Cd on Ga's site next to Mn on Ga's site in wurtzite GaN (P63mc) (charge 0, spin 3/2, about Cs symmetry, nucleus: Ga with 4 N at 1.93 to 1.96 Å, 3.21 Å from the atom with the most spin, mean of 2 alike) was studied in DD-PBE0 on HSE06 geometries, where its e²qQ/h for ⁶⁹Ga equals 14.0 MHz and its Voronoi spin population of the atom equals 0.012 electrons.
A N atom occupying an O lattice site next to a Li atom occupying a Ga lattice site in β-Ga2O3 (C2/m) (charge 0, spin 1/2, on the O site with 3 Ga at a mean 1.91 Å and the Ga site with 6 O at a mean 2.00 Å, about C1 symmetry, nucleus: Ga with 5 O at 1.94 to 2.03 Å and 1 N at 2.11 Å, 2.11 Å from the atom with the most spin) was studied in DD-PBE0 on HSE06 geometries, where its e²qQ/h for ⁶⁹Ga equals 13.5 MHz and its Voronoi spin population of the atom equals -0.003 electrons.